1. hafnium dioxide in Pca2<sub>1</sub>, O-site F neighboring Hf-site Ti (FO–TiHf), charge 0, spin 1/2, on the O site with 3 Hf at a mean 2.10 Å, about C1 symmetry, nucleus: Hf with 7 O at 2.04 to 2.24 Å, 3.9 Å from the atom with the most spin: r2SCAN on HSE06 geometries (remark: hardly checked against measurements for such a metal; the electron may be partly the host's own; the isotropic part lacks core polarization) isotropic component of the ¹⁷⁷Hf hyperfine tensor 4.21 MHz, ¹⁷⁷Hf anisotropic hyperfine parameter b (A∥ = a + 2b) 0.29 MHz
2. zircon-type hafnium orthosilicate, Si-site Al neighboring Hf-site Ti (AlSi–TiHf), charge +1, spin 1, about C1 symmetry, nucleus: Hf with 8 O at 2.05 to 2.29 Å, 2.2 Å from the atom with the most spin: DD-PBE0 on HSE06 geometries (remark: hardly checked against measurements for such a metal; the isotropic part lacks core polarization) isotropic component of the ¹⁷⁷Hf hyperfine tensor -7.11 MHz, ¹⁷⁷Hf anisotropic hyperfine parameter b (A∥ = a + 2b) -0.41 MHz
3. HZO in Pc, Hf-site Sc neighboring a H interstitial (Sc<sub>Hf</sub>–H<sub>i</sub>), polar orthorhombic phase, Hf and Zr in alternate (001) planes, charge +1, spin 1/2, about C1 symmetry, nucleus: Hf with 7 O at 2.02 to 2.26 Å, 2.26 Å from the atom with the most spin: PBEsol on HSE06 geometries (remark: the isotropic part lacks core polarization) isotropic component of the ¹⁷⁷Hf hyperfine tensor -11.4 MHz, ¹⁷⁷Hf anisotropic hyperfine parameter b (A∥ = a + 2b) -0.28 MHz